formula & system & functional & vacuum work function [eV] \\
\hline
niobium disulphide (NbS2) & nanosheet, bilayer, 180° twist, S above a hollow site & GGA-PBE & 6.2 \\